Calculated properties

GGA-PBEsol predicts that Ag on the Ca site in calcium pyroniobate [Fd-3m, cubic] (1 in every 8 substituted) has a net spin moment of the cell of 1 μB and a largest spin moment on one atom of 0.371 μB.

r2SCAN+D4 gives the (001) face of SrMgAg [Pnma, orthorhombic] (8.8 Å thick film) a calculated band gap of 0.00 eV.

GGA-PBEsol gives the (001) face of IrCo4 [I4/mmm, tetragonal] (8.5 Å thick film) a density of states within about 0.2 eV of the Fermi level of 1.480 states/eV per atom, a spin polarisation near the Fermi level of -29.45 % and a largest spin moment on one atom of 1.900 μB.

HSE predicts that the (110) face of GeSi2 [I41/amd, tetragonal] (6.9 Å film with H-terminated surfaces) has an electron affinity of 3.24 eV.

GGA-PBEsol predicts that VWPd [P4/nmm] has a volume of 14.4 Å³/atom.

GGA-PBEsol predicts that a neutral Se-on-Sb antisite in In3SbSe2 [I4/mmm] (30-atom cell, from the pure elements) has a formation energy of -0.74 eV.

r²SCAN predicts that the (10-10) surface of Mg3Y3Pd2Au [P-62m] (12.9 Å film) has a density of states within about 0.2 eV of the Fermi level of 0.836 states/eV per atom.

SG4 gives a neutral F vacancy (site 1 of 2) in Rb2PdAgF6 [I4/mmm] (30-atom cell, from the pure elements) (remark: doubtful: it includes the strain energy of another functional's geometry) a formation energy of 2.71 eV.

SevenNet-0 (machine-learned potential) predicts that Ca2Mg2Cu [R-3m] has a formation energy of -0.08 eV/atom.

GGA-PBEsol predicts that a thin (11-20)-oriented layer of Ba5Sr2 (thickness ≈ 10 Å, indexed as {110} in the underlying cubic cell) has a lattice constant a of 10.51 Å, a lattice constant b of 11.82 Å, a mean distance to the nearest neighbour of 4.104 Å and a height between the outermost atoms of 6.813 Å.

HISS gives a neutral S-on-Pt antisite (next to 1 S and 5 Se) in a sheet of Pt2SSe3 (24-atom cell) (remark: doubtful) an ionization energy of 5.97 eV.

GGA-PBEsol gives a neutral In vacancy (site 3 of 4) in In3As2Sb [Pmm2, orthorhombic] (24-site supercell, all Δμ = 0 relative to the elemental phases) a formation energy of 2.36 eV.

TM gives the (100) face of beta-zirconium monosilicide (5.6 Å thick film) a density of states within about 0.2 eV of the Fermi level of 0.767 states/eV per atom.

r²SCAN predicts that the (100) face of VMo8 [I4/mmm, tetragonal] (9.3 Å thick film) has a mean distance to the nearest neighbour of 2.573 Å, a distance between the film's outermost nuclei of 7.605 Å and a shortest distance between two atoms of 2.430 Å.

r²SCAN predicts that Ni on the Ta site (site 1 of 2) in 4Hb-tantalum disulfide (8.33% Ni substitution) has a density of states within about 0.4 eV of the Fermi level of 0.375 states/eV per atom, a spin polarisation near the Fermi level of -10.08 % and a largest spin moment on one atom of 1.264 μB.

r2SCAN+D4 gives the (100) face of bismuth trifluoride [Pnma, orthorhombic] (6.5 Å thick film) an ionization energy of 7.97 eV.